At the PBEsol at r2SCAN's lattice level, the complex formed by N incorporated on the O sublattice and an Al vacancy in θ-Al2O3 in C2/m, No. 12 (defect charge +3, O site with coordination number 3, local symmetry Cs) shows an average N–O bond length over 3 bonds to the defect N of 1.339 Å.